At the PBE level, Mg2TiSiO6 (#8) shows a mean electron effective mass of 2.58 electron masses.